- BaCa₂Y₆O₁₂ [No. 174]: PBE0 E_form -3.46 eV atom⁻¹
- SrMgBi₂ [No. 139]: r2SCAN+rVV10 E_form -0.73 eV atom⁻¹
- Ho₁₁Ni₄Al₉ [No. 65]: r2SCAN meta-GGA E_form -0.53 eV atom⁻¹
- Mg₂Hg₂TeSe₃ [No. 5]: HSEsol E_form -0.79 eV atom⁻¹
- FeCr2Se4 [C2/m]: r2SCAN meta-GGA E_form -0.69 eV atom⁻¹
- Sc₂RuRh [No. 225]: r2SCAN meta-GGA E_form -0.85 eV atom⁻¹
- elpasolite Cs₂NaTmCl₆: r2SCAN meta-GGA E_form -2.48 eV atom⁻¹
- Nb₂CoGa₃ [No. 194]: r2SCAN meta-GGA E_form -0.39 eV atom⁻¹
- Mn₃In₂Cl₈ [No. 12]: r2SCAN meta-GGA E_form -1.41 eV atom⁻¹
- Li₄Co₃Fe(PO₄)₄ [No. 6]: r2SCAN+U E_form -2.30 eV atom⁻¹
- Li₂SiO₃ [No. 36]: PBE0 E_form -2.64 eV atom⁻¹; vs lab value: formation enthalpy = -2.8493 eV/atom (orthorhombic, 298.15 K)
- TbCuAs2 [P4/nmm]: r2SCAN meta-GGA E_form -0.95 eV atom⁻¹
- murdochite-type Mg₆MnO₈: r2SCAN+U E_form -2.85 eV atom⁻¹
- PdPtTe3 [R-3m]: rev-vdW-DF2 E_form -0.36 eV atom⁻¹
- MgTaRh₂ [No. 139]: r2SCAN meta-GGA E_form -0.62 eV atom⁻¹
- Ba₅Nb₃O₁₃ [No. 176]: r2SCAN meta-GGA E_form -3.04 eV atom⁻¹